DFT results

Task: estimate the HSE06 result for VPbF₆ (P-1, No. 2).
Answer: largest absolute integrated magnetization in any V atomic sphere 0.78 Bohr magnetons

Task: estimate the r2SCAN result for Y₂O₆Se (I4₁/acd, No. 142).
Answer: density of states effective mass for electrons 0.80 m_0, NC (300 K) 1.8e+19 cm⁻³, gap to the next-higher conduction band 0.21 eV, effective mass (holes) 2.2 m_0, mh* (DOS) 8.3 m_0 and effective density of states in the valence band at room temperature 6e+20 cm⁻³

Q: What does HSE06 give for Ba(O₂)₂ (barium superoxide) (P2₁/c, No. 14)?
A: The computed Eg (direct) is 2.34 eV.

Q: What does r2SCAN give for V₃C (Pmmn, No. 59)?
A: The real relative permittivity (n² − k²) at 633 nm is 5.0 and the imaginary part of the relative permittivity at 633 nm is 29.

Task: estimate the r2SCAN+rVV10 result for Sb₂TeS₂ (R-3m, No. 166).
Answer: me* 0.18 m_0

Task: estimate the r2SCAN result for Sn₂PdLa₃ (Pnma, No. 62).
Answer: formation enthalpy -0.94 eV/atom

Task: estimate the r2SCAN result for Ir₄ZrSc₃ (R-3m, No. 166).
Answer: optical absorption per unit volume of a small spherical particle in water between 400 and 700 nm 19 μm²/μm³ and optical absorption per unit volume of a small spherical particle in water between 700 and 1350 nm 5.4 μm²/μm³

Q: What does r2SCAN give for Sn₃In (Immm, No. 71)?
A: The optical absorption per unit volume of a small spherical particle in water between 400 and 700 nm is 4.5 μm²/μm³ and the optical absorption per unit volume of a small spherical particle in water between 700 and 1350 nm is 1.9 μm²/μm³.

Task: estimate the r2SCAN+rVV10 result for TiPaLiSe₄ (Imma, No. 74).
Answer: average net Bader charge per Li atom 0.89 e, average net Bader charge per Pa atom 2.12 e, average net Bader charge per Ti atom 1.54 e and average net Bader charge per Se atom -1.14 e

Q: What does r2SCAN give for Pt3As2 (C2/c)?
A: The optical absorption per unit volume of a small spherical particle in water between 400 and 700 nm is 14 μm²/μm³ and the optical absorption per unit volume of a small spherical particle in water between 700 and 1350 nm is 4.4 μm²/μm³.

Q: What does r2SCAN give for ZnIr₇ (Fm-3m, No. 225)?
A: The optical absorption per unit volume of a small spherical particle in water between 400 and 700 nm is 9.2 μm²/μm³ and the optical absorption per unit volume of a small spherical particle in water between 700 and 1350 nm is 1.9 μm²/μm³.

Q: What does r2SCAN give for WTi (Pmma, No. 51)?
A: The magnetic moment is 0.00 μB/atom.